DFT results

[AM05] As₄Ge₂K₃Rb [Cm, no. 8] (remark: doubtful): electron effective mass m* = 0.98 mₑ
[PBEsol] CsOsF6 [R-3] (remark: doubtful): electron effective mass m* = 5.73 mₑ
[r²SCAN+rVV10] MgPb₄S₄Se [C2/m, no. 12]: electron effective mass m* = 0.23 mₑ
[r²SCAN+rVV10] ClF₃Pt₂S₂ [P1, no. 1]: electron effective mass m* = 0.89 mₑ
[HLE16] Mg2SiTe2Se2 [Fmm2]: electron effective mass m* = 1.08 mₑ
[PBEsol] Cl₄CsF₂KMn [I4̄m2, no. 119]: electron effective mass m* = 1.14 mₑ
[WC] BaLa2ZrO6 [R3]: electron effective mass m* = 0.58 mₑ
[PBEsol+D3] In₂SSe [R3m, no. 160]: electron effective mass m* = 0.08 mₑ